r²SCANh predicts that orthorhombic lanthanum yttrium gallium oxide (LaY2GaO6) in Cmc21 has an atomic volume of 14.0 Å³ per atom.
r²SCAN+rVV10 gives RbNa5As2 in R-3m an atomic volume of 27.8 Å³ per atom.
r²SCAN+rVV10 gives orthorhombic ZnCs2Cl2F2 in Pnma an atomic volume of 25.6 Å³ per atom.
r²SCAN+D4 gives triclinic Bi3LaO4Te2 in P-1 an atomic volume of 20.6 Å³ per atom.
GGA-PBE gives orthorhombic hafnium cobalt silicide (Hf3Co2Si3) in Cmcm an atomic volume of 15.2 Å³ per atom.
r²SCAN+rVV10 predicts that triclinic TcPbI2Cl4 in P-1 has an atomic volume of 29.9 Å³ per atom.
r²SCAN gives tetragonal gadolinium yttrium sulfide (Gd2YS4) in P4/mmm an atomic volume of 24.1 Å³ per atom.
r²SCAN+U gives monoclinic sodium cobalt manganese oxide (NaCo2MnO6) in Cm an atomic volume of 11.7 Å³ per atom.